First-principles data

r²SCAN run on Gd2Pd2O5 (P42/m), 155Gd Mössbauer spectrum finished: Gd Mössbauer isomer shift with respect to a source in SmPd3 = 0.57 mm/s, eQV_zz(Gd) = 1.79 mm/s, electric field gradient V_zz at Gd = 4.07 ×10²¹ V/m², (V_xx − V_yy)/V_zz at the Gd site = 0.00
r²SCAN run on Ta6VW (Cmmm) finished: volume = 17.3 Å^3/atom
r²SCAN+rVV10 run on C11H16Cl2N2OPd (C2) finished: minimum nitrogen–hydrogen bond distance d_min = 1.03 Å, minimum hydrogen–carbon bond distance d_min = 1.08 Å, minimum nitrogen–carbon bond distance d_min = 1.34 Å, minimum carbon–oxygen bond distance d_min = 1.40 Å, minimum nitrogen–palladium bond distance d_min = 2.01 Å, minimum palladium–chlorine bond distance d_min = 2.31 Å
r²SCAN run on CaAgZn2 (Cmcm) finished: intensity reflection coefficient at 450 nm = 67 %, intensity reflection coefficient at 550 nm = 74 %, intensity reflection coefficient at 633 nm = 72 %, intensity reflection coefficient at 650 nm = 72 %
r²SCAN run on Rb2IrF6 (P-3m1) finished: stiffness coefficient c11 = 51.6 GPa, stiffness coefficient c12 = 25.3 GPa, stiffness coefficient c13 = 19.0 GPa, stiffness coefficient c33 = 42.0 GPa, stiffness coefficient c44 = 13.9 GPa, stiffness coefficient c14 = -2.1 GPa
r²SCAN+U+rVV10 run on RbCdVBr6 (C2) finished: net spin moment = 0.00 μB/atom
r²SCAN+rVV10 run on FrBrCl2 (R-3m) finished: electric field gradient V_zz at Fr = 11.5 ×10²¹ V/m², (V_xx − V_yy)/V_zz at the Fr site = 0.00, electric field gradient V_zz at Br = 119 ×10²¹ V/m², (V_xx − V_yy)/V_zz at the Br site = 0.00, magnitude of the Br quadrupole coupling constant = 891 MHz, highest nuclear quadrupole resonance frequency of bromine = 445 MHz
r²SCAN run on Ag3AuF6 (P21/c) finished: enthalpy of formation = -1.19 eV per atom